Computed values

Compound, Space group, Theory, Result
trigonal BiGeTe3, "P-31m, No. 162", r2SCAN+rVV10, average vibrational frequency of the bismuth atoms 69 cm⁻¹; average vibrational frequency of the germanium atoms 185 cm⁻¹; average vibrational frequency of the tellurium atoms 94 cm⁻¹
tetragonal VMnMg14O16, "P4/mmm, No. 123", r2SCAN+U, average vibrational frequency of the magnesium atoms 343 cm⁻¹; average vibrational frequency of the manganese atoms 227 cm⁻¹; average vibrational frequency of the vanadium atoms 293 cm⁻¹; average vibrational frequency of the oxygen atoms 440 cm⁻¹
monoclinic CoLi2GeS4, "Pc, No. 7", DFT (r2SCAN), average vibrational frequency of the lithium atoms 326 cm⁻¹; average vibrational frequency of the cobalt atoms 180 cm⁻¹; average vibrational frequency of the germanium atoms 208 cm⁻¹; average vibrational frequency of the sulfur atoms 246 cm⁻¹
triclinic C8H8N2Na2O14U, "P-1, No. 2", r2SCAN+U, average vibrational frequency of the sodium atoms 174 cm⁻¹; average vibrational frequency of the uranium atoms 143 cm⁻¹; average vibrational frequency of the carbon atoms 940 cm⁻¹; average vibrational frequency of the oxygen atoms 446 cm⁻¹; average vibrational frequency of the nitrogen atoms 755 cm⁻¹; average vibrational frequency of the hydrogen atoms 1686 cm⁻¹
monoclinic HfCoLa2O6, "P2_1/c, No. 14", r2SCAN+U, average vibrational frequency of the lanthanum atoms 130 cm⁻¹; average vibrational frequency of the cobalt atoms 202 cm⁻¹; average vibrational frequency of the hafnium atoms 166 cm⁻¹; average vibrational frequency of the oxygen atoms 383 cm⁻¹
monoclinic SrVO6P, "P2_1/c, No. 14", DFT (r2SCAN), average vibrational frequency of the strontium atoms 126 cm⁻¹; average vibrational frequency of the vanadium atoms 370 cm⁻¹; average vibrational frequency of the phosphorus atoms 628 cm⁻¹; average vibrational frequency of the oxygen atoms 491 cm⁻¹
trigonal SnGeTe3, "P-31m, No. 162", r2SCAN+rVV10, average vibrational frequency of the tin atoms 90 cm⁻¹; average vibrational frequency of the germanium atoms 183 cm⁻¹; average vibrational frequency of the tellurium atoms 91 cm⁻¹
monoclinic Al2CuCl8, "P2_1/c, No. 14", r2SCAN+rVV10, average vibrational frequency of the copper atoms 145 cm⁻¹; average vibrational frequency of the aluminum atoms 358 cm⁻¹; average vibrational frequency of the chlorine atoms 177 cm⁻¹
mullite-type Mn2YO5, -, r2SCAN+U, average vibrational frequency of the yttrium atoms 184 cm⁻¹; average vibrational frequency of the manganese atoms 323 cm⁻¹; average vibrational frequency of the oxygen atoms 462 cm⁻¹
orthorhombic HfLiRbS3, "Cmcm, No. 63", DFT (r2SCAN), average vibrational frequency of the rubidium atoms 73 cm⁻¹; average vibrational frequency of the lithium atoms 432 cm⁻¹; average vibrational frequency of the hafnium atoms 106 cm⁻¹; average vibrational frequency of the sulfur atoms 234 cm⁻¹
orthorhombic WTbB4, "Pbam, No. 55", DFT (r2SCAN), average vibrational frequency of the terbium atoms 145 cm⁻¹; average vibrational frequency of the tungsten atoms 184 cm⁻¹; average vibrational frequency of the boron atoms 613 cm⁻¹
orthorhombic InLiF4, "Pbcn, No. 60", DFT (r2SCAN), average vibrational frequency of the lithium atoms 380 cm⁻¹; average vibrational frequency of the indium atoms 178 cm⁻¹; average vibrational frequency of the fluorine atoms 293 cm⁻¹
triclinic PtAgF6, "P-1, No. 2", DFT (r2SCAN), "average phonon frequency ⟨ω⟩ 276 cm⁻¹; Debye temperature from the mean lattice vibrational frequency 530 K; largest phonon band gap 152 cm⁻¹; ZPVE 51.4 meV atom⁻¹; constant-volume specific heat (Cv, 298 K) 0.399 J/(g K)"
orthorhombic MgCaB14, "Imma, No. 74", DFT (r2SCAN), average vibrational frequency of the calcium atoms 213 cm⁻¹; average vibrational frequency of the magnesium atoms 340 cm⁻¹; average vibrational frequency of the boron atoms 692 cm⁻¹
Ba2YInSe5, Cmc21, r2SCAN+rVV10, average vibrational frequency of the barium atoms 86 cm⁻¹; average vibrational frequency of the yttrium atoms 140 cm⁻¹; average vibrational frequency of the indium atoms 122 cm⁻¹; average vibrational frequency of the selenium atoms 130 cm⁻¹
orthorhombic Be2BaSi2O7, "Pmn2_1, No. 31", DFT (r2SCAN), average vibrational frequency of the barium atoms 88 cm⁻¹; average vibrational frequency of the beryllium atoms 672 cm⁻¹; average vibrational frequency of the silicon atoms 600 cm⁻¹; average vibrational frequency of the oxygen atoms 525 cm⁻¹
CdAl2SeS3, P1, DFT (r2SCAN), average vibrational frequency of the cadmium atoms 98 cm⁻¹; average vibrational frequency of the aluminum atoms 327 cm⁻¹; average vibrational frequency of the selenium atoms 151 cm⁻¹; average vibrational frequency of the sulfur atoms 255 cm⁻¹
monoclinic NdCsP4O12, "P2_1, No. 4", DFT (r2SCAN), average vibrational frequency of the cesium atoms 52 cm⁻¹; average vibrational frequency of the neodymium atoms 142 cm⁻¹; average vibrational frequency of the phosphorus atoms 641 cm⁻¹; average vibrational frequency of the oxygen atoms 519 cm⁻¹
trigonal MgSb4Te7, "P-3m1, No. 164", r2SCAN+rVV10, average vibrational frequency of the magnesium atoms 176 cm⁻¹; average vibrational frequency of the antimony atoms 91 cm⁻¹; average vibrational frequency of the tellurium atoms 90 cm⁻¹
rhombohedral Sc2Se3, "R-3, No. 148", DFT (r2SCAN), average vibrational frequency of the scandium atoms 198 cm⁻¹; average vibrational frequency of the selenium atoms 140 cm⁻¹
hexagonal CuHo3GeS7, "P6_3, No. 173", DFT (r2SCAN), average vibrational frequency of the holmium atoms 97 cm⁻¹; average vibrational frequency of the copper atoms 146 cm⁻¹; average vibrational frequency of the germanium atoms 217 cm⁻¹; average vibrational frequency of the sulfur atoms 255 cm⁻¹
monoclinic PSe, "P2_1/c, No. 14", r2SCAN+rVV10, average vibrational frequency of the phosphorus atoms 296 cm⁻¹; average vibrational frequency of the selenium atoms 136 cm⁻¹
BaSrAg2As2, P-3m1, r2SCAN+rVV10, average vibrational frequency of the barium atoms 86 cm⁻¹; average vibrational frequency of the strontium atoms 108 cm⁻¹; average vibrational frequency of the silver atoms 96 cm⁻¹; average vibrational frequency of the arsenic atoms 135 cm⁻¹
monoclinic WY2O6, "P2/c, No. 13", DFT (r2SCAN), average vibrational frequency of the yttrium atoms 189 cm⁻¹; average vibrational frequency of the tungsten atoms 199 cm⁻¹; average vibrational frequency of the oxygen atoms 453 cm⁻¹